DFT results

With rev-vdW-DF2, we obtain for a 2D sheet of Sn₂HfS₅Se (No. 8) (2-layer) a calculated band gap of 0.54 eV.

Calculations on a WZ AlAs(101̄0) slab (slab thickness = 10.4 Å) with revPBE (remark: doubtful: it includes the strain energy of another functional's geometry) yield a surface energy of 0.58 J/m2.

Calculations on Mo₂W₂Se₇Te (No. 156) with PBE+D3(BJ) yield a calculated widest gap near the Fermi level of 0.616 eV and a calculated gap between filled and empty levels of 0.616 eV.

With r2SCAN, we obtain for Cl substituting for O (next to 1 W) in K2TiWO6 (Amm2) (1 in 18) (remark: doubtful: it includes the strain energy of another functional's geometry) a substitution energy of 2.07 eV.